[DFT (PBEsol)] SrTe3 in P-421m: c13 = 21.22 GPa, c33 = 69.47 GPa, c44 = 22.87 GPa, polycrystalline Poisson's ratio ν (Hill average) = 0.253, v_L (polycrystal) = 3.219 km s⁻¹, speed of sound (shear waves, polycrystal) = 1.851 km s⁻¹
[DFT (PBEsol)] Sr2TiO3F2 in P4/nmm: c13 = 74.16 GPa, c33 = 111.7 GPa, c44 = 36.34 GPa, polycrystalline Poisson's ratio ν (Hill average) = 0.312, v_L (polycrystal) = 5.734 km s⁻¹, speed of sound (shear waves, polycrystal) = 2.994 km s⁻¹